Calculations on C₄H₄GaI₃N₂ (space group P1̄) (at 6 GPa) with r²SCAN+D3(BJ) yield a lowest zone-centre optic mode frequency (negative when imaginary) of 34.80 cm^-1.
With MS-PBEl, we obtain for PdAu₆ (space group R3̄m) an average DOS within approximately ±0.2 eV of the Fermi level of 0.307 states/eV per atom.